First-principles data

formula; space group; functional; result
SrNi2Zn; R3m; r2SCAN; "Sr 4d projected DOS at the Fermi level (states/eV per Sr atom) 0.36; Ni 3d projected DOS at the Fermi level (states/eV per Ni atom) 0.98; Zn 3d projected DOS at the Fermi level (states/eV per Zn atom) 0.015"
orthorhombic In4 Rh2 Sr1 Y1; Amm2, #38; r2SCAN; "Sr 4d projected DOS at the Fermi level (states/eV per Sr atom) 0.31; Y 4d projected DOS at the Fermi level (states/eV per Y atom) 0.67; Rh 4d projected DOS at the Fermi level (states/eV per Rh atom) 0.44; In 5s projected DOS at the Fermi level (states/eV per In atom) 0.052; In 5p projected DOS at the Fermi level (states/eV per In atom) 0.40"
Ni3Pt4Al; I4/mmm; r2SCAN; "Ni 3d projected DOS at the Fermi level (states/eV per Ni atom) 1.23; Pt 5d projected DOS at the Fermi level (states/eV per Pt atom) 0.45; Al 3p projected DOS at the Fermi level (states/eV per Al atom) 0.16"
monoclinic Ir1 La8 Pt2; C2/m, #12; r2SCAN; "La 5d projected DOS at the Fermi level (states/eV per La atom) 0.92; La 4f projected DOS at the Fermi level (states/eV per La atom) 0.096; Ir 5d projected DOS at the Fermi level (states/eV per Ir atom) 0.14; Pt 5d projected DOS at the Fermi level (states/eV per Pt atom) 0.11"
tetragonal Al1 Rh2 Ta1; I4/mmm, #139; r2SCAN; "Rh 4d projected DOS at the Fermi level (states/eV per Rh atom) 0.31; Ta 5d projected DOS at the Fermi level (states/eV per Ta atom) 0.52; Al 3p projected DOS at the Fermi level (states/eV per Al atom) 0.14"
Mn2VAl; P4/mmm; r2SCAN; "Mn 3d projected DOS at the Fermi level (states/eV per Mn atom) 0.16; V 3d projected DOS at the Fermi level (states/eV per V atom) 0.27; Al 3p projected DOS at the Fermi level (states/eV per Al atom) 0.15"
monoclinic Co4 La3 Ni2; C2/m, #12; r2SCAN; "La 5d projected DOS at the Fermi level (states/eV per La atom) 0.46; La 4f projected DOS at the Fermi level (states/eV per La atom) 0.041; Co 3d projected DOS at the Fermi level (states/eV per Co atom) 0.51; Ni 3d projected DOS at the Fermi level (states/eV per Ni atom) 0.40"
MgTi2CrIr2Al2; P-4m2; r2SCAN; "Ti 3d projected DOS at the Fermi level (states/eV per Ti atom) 0.21; Cr 3d projected DOS at the Fermi level (states/eV per Cr atom) 0.68; Ir 5d projected DOS at the Fermi level (states/eV per Ir atom) 0.084; Al 3p projected DOS at the Fermi level (states/eV per Al atom) 0.044"